Computed values

MS2 gives a 2D sheet of 3R-NbSe2 (N = 4 layers) a density of states within about 0.2 eV of the Fermi level of 0.846 states/eV per atom.

r2SCAN gives the (1 0 0) face of Mo1 Si6 Ta1 W1 (Fmm2) (4.6 Å slab) a density of states within about 0.2 eV of the Fermi level of 0.548 states/eV per atom.

PBE+D3(BJ) gives a 2D sheet of 1T-Nb2CS2 (P-3m1) (1 monolayer) a density of states within about 0.2 eV of the Fermi level of 0.287 states/eV per atom.

PBEsol gives the (1 1 0) face of tetragonal LaC2 (I4/mmm) (8.3 Å slab) a density of states within about 0.2 eV of the Fermi level of 0.315 states/eV per atom.